At the MACE-MPA-0 (machine-learned potential) level, Li3Si [Immm] shows a volume of 14.9 Å³/atom.
At the r2SCAN meta-GGA level, a neutral Hf interstitial in HfPd8Al2 [Immm] (33-atom cell) shows a density of states within about 0.4 eV of the Fermi level of 0.287 states/eV per atom.
At the DFT (PBEsol) level, Ge<sub>Cu</sub> (site 1 of 2) in luzonite (Cu<sub>3</sub>AsS<sub>4</sub>) (site fraction 1/12) shows a substitution energy of 0.96 eV.
According to r2SCAN meta-GGA, tetragonal Ag<sub>4</sub>Sr<sub>4</sub>Te<sub>3</sub>SBr<sub>4</sub> [I4mm, no. 107] has an energy of formation of -1.42 eV/atom.
At the r²SCAN+D3(BJ)-ATM level, Lu<sub>Ca</sub> in trigonal Ca<sub>2</sub>SrAs<sub>2</sub> [P-3m1, no. 164] (site fraction 1/12) shows a substitution energy of 0.84 eV.
According to PET-MAD-S 1.6 (machine-learned potential), triclinic Pb<sub>3</sub>TeSeBr<sub>2</sub> [P-1, no. 2] has a transverse speed of sound in a polycrystal of 1.143 km/s and an elastic Debye temperature of 113.3 K.
According to DFT (PBEsol), orthorhombic MoV [Pmmn, no. 59] has a bulk modulus of 240 GPa.
At the r²SCAN+rVV10 level, orthorhombic Ti<sub>3</sub>Ta<sub>2</sub>C<sub>5</sub> [Immm, no. 71] shows an energy of formation of -1.00 eV/atom.